Simulation summary

At the WC level, NbRu2RhAl2 (space group P4mm) shows a density of states within about 0.2 eV of the Fermi level of 0.495 states/eV per atom.

At the DFT (r2SCAN) level, Ta2NbC2Si (space group I4mm) (on the lattice of Ta2VC2Si) shows a density of states within about 0.2 eV of the Fermi level of 0.198 states/eV per atom, a Drude plasma energy (mean over directions) of 3.175 eV, a Drude plasma energy (in the basal plane) of 3.866 eV, a Drude plasma energy (along c) of 0.583 eV, a resistivity times mean free path, ρλ (mean over directions) of 28.24 10⁻¹⁶ Ω m² and a resistivity times mean free path, ρλ (in the basal plane) of 19.10 10⁻¹⁶ Ω m².

According to DFT (r2SCAN), Mg3Hf2Ru (space group P4/mmm) has a density of states within about 0.2 eV of the Fermi level of 0.841 states/eV per atom, a Drude plasma energy (mean over directions) of 3.861 eV, a Drude plasma energy (in the basal plane) of 4.331 eV, a Drude plasma energy (along c) of 2.682 eV, a resistivity times mean free path, ρλ (mean over directions) of 12.09 10⁻¹⁶ Ω m² and a resistivity times mean free path, ρλ (in the basal plane) of 9.807 10⁻¹⁶ Ω m².

According to hybrid DFT (HSE06), La2PtNiZn4 (space group Amm2) has a density of states within about 0.2 eV of the Fermi level of 0.363 states/eV per atom.